Computed values

AlGeO3 [P-31m], (10-10) surface, 12.6 Å film by HSE06 -> E_vac − E_CBM 2.81 eV
Zn₆S₅Te [C2, No. 5], (100) surface plane, d_slab = 17.4 Å by r²SCAN -> E_vac − E_CBM 3.56 eV
HfZrS2Se2 [Pm], sheet, 2 layers by optB88-vdW (remark: doubtful) -> E_vac − E_CBM 5.43 eV
CsKCd2Sb2 [P-3m1], (11-20) surface, 7.2 Å film by PBEsol+D3(BJ) -> E_vac − E_CBM 3.22 eV
CuIn₂AsS₂ [I4̄m2, No. 119], (100) surface plane, d_slab = 8.1 Å by HSE12 -> E_vac − E_CBM 4.46 eV
ScSbO4 [P21/c], (001) surface, 10.5 Å film by GGA-PBEsol -> E_vac − E_CBM 4.82 eV
PdP₂S₆ [C2, No. 5], free-standing 2D crystal, 3-layer by LDA -> E_vac − E_CBM 5.52 eV
Ba₂AuP [R3̄m, No. 166], (112̄0) surface plane, d_slab = 18.5 Å by HSE06 -> E_vac − E_CBM 2.50 eV
NaBeP [P4/nmm, No. 129], (100) surface plane, d_slab = 5.6 Å by vdW-DF3-opt1 -> E_vac − E_CBM 3.14 eV
LiC₂HO₂ [P1̄, No. 2], (010) surface plane, d_slab = 9.4 Å by GGA-PBEsol -> E_vac − E_CBM 3.31 eV
KZnP, (11-20) film, about 8 Å thick, with Rb for the outermost K by HSE06 -> E_vac − E_CBM 1.80 eV
Al₂O₃ [P2₁/c, No. 14], (001) surface plane, d_slab = 5.0 Å by r2SCAN+D3(BJ)-ATM -> E_vac − E_CBM 2.66 eV [observed: Al2O3 (phase not stated): electron affinity = 1.35 eV]